Calculated properties

Within DD-PBE0 on HSE06 geometries, Sr replacing Hf next to Ta replacing Hf in monoclinic hafnia (space group P21/c) (charge -2, spin 1/2, about C1 symmetry, nucleus: O with 3 Hf at 2.06 to 2.33 Å and 1 Ta at 2.29 Å, 2.29 Å from the atom with the most spin) is found to have an a_iso(¹⁷O) of -0.35 MHz, a ¹⁷O anisotropic hfi parameter (A∥ − a)/2 of -3.52 MHz and a Voronoi atomic spin population ρ of 0.037 electrons.